Computed values

Task: estimate the r2SCAN result for La<sub>3</sub>ScO<sub>6</sub> in P2<sub>1</sub>/c.
Answer: formation energy -3.67 eV/atom

Q: What does r2SCAN give for TiAg<sub>3</sub> in P4/nmm?
A: The density is 8.96 g/cm³, the energy above competing phases is 2 meV/atom, the cohesive energy is 3.35 eV/atom and the states at Fermi level is 0.32 per eV per atom.